Compound, Symmetry, System, experimental value, Theory, Remark, Result
Cs2AgBiBr6 double perovskite, -, -, -, GLLB-SC, -, hole mass (harmonic mean over directions) 0.396 m_e
Mg2NCl, R-3m, strained +3% in shear between [11-20] and [1-100], -, PBEsol, doubtful, hole mass (harmonic mean over directions) 0.676 m_e
SrLaZnSbO6, F-43m, -, -, PBEsol, -, lowest optical phonon at the zone centre (negative if imaginary) -218.5 cm⁻¹
SbO2, Fm-3m, -, Sb2O4 (phase not stated): formation enthalpy -895 kJ/mol (298 K), PBE+D3, doubtful: it includes the strain energy of another functional's geometry, formation energy -0.96 eV/atom